Crystal	Space group	Functional	Volume [Å3/atom]
ZnSi4N4	P2_1/c	DFT-r2SCAN	13.8